{"formula": "strontium metavanadate", "sg": "Pnma", "xc": "DFT-HSE06", "calculated least direct gap [eV]": 4.35}
{"formula": "Na17CaMg18RhBi17", "sg": "Pmm2", "xc": "r2SCAN+rVV10", "remark": "the magnetic order is undecided", "net magnetic moment [μB/atom]": 0.0}
{"formula": "W3Te2Se4", "sg": "Cm", "xc": "DFT-r2SCAN", "volume [Å³/atom]": 24}
{"formula": "Ni20GaGe2B6 (110) surface", "sg": "Fm-3m", "case": "non-spin-polarized", "xc": "DFT-r2SCAN", "surface energy [J/m2]": 2.3}
{"formula": "La7IrO12", "sg": "R-3", "xc": "the study of doping limits (r2SCAN, against HSE06's band edges)", "p-type doping limit above the valence-band top [eV]": 0.05, "n-type doping limit below the conduction-band bottom [eV]": 2.62}
{"formula": "Ni2Ir3Ga3", "sg": "P4/mmm", "xc": "DFT-r2SCAN", "density [g/cm³]": 14.39, "energy above competing phases [meV/atom]": 122, "cohesive energy [eV/atom]": 5.13, "states at Fermi level [per eV per atom]": 0.62}
{"formula": "NbAg3Po4", "sg": "P-43m", "xc": "r2SCAN+rVV10", "calculated least direct gap [eV]": 1.38}
{"formula": "Zr3InN", "sg": "Cmcm", "xc": "r2SCAN+rVV10", "formation energy [eV/atom]": -1.1}